Calculated properties

| Crystal | Symmetry | Case | Method | Remark | d(Hf–Ge) for the 3 closest Ge neighboring Hf or its starting site [Å] | Distance r(Hf–Ge) to the 4th–6th closest Ge (counting the neighbours of Hf and those of its starting position) [Å] | Distance r(Hf–Ge) to the 7th–9th closest Ge (counting the neighbours of Hf and those of its starting position) [Å] | Distance r(Hf–Ge) to the 10th nearest Ge (counting atoms neighbouring Hf or its site before relaxation) [Å] |
|---|---|---|---|---|---|---|---|---|
| diamond-cubic Ge | Fd-3m | Hf on Ge's site, neutral, Hf relaxed off the site, like an interstitial beside a vacancy | DFT (PBEsol) | rough, as its electronic state depends on the k-points | 2.65 | 2.67 | 2.98 | 4.29 |